Simulation summary

crystal	functional	remark	activation energy including any defect formation (along [001]) [eV]	activation energy including any defect formation (along [1-30]) [eV]
grain boundary diffusion of Pb along the Σ5 (310)[001] symmetric tilt grain boundary in fcc Rh	RPBE	the same calculation in r2SCAN missed its lab check	1.99	2.17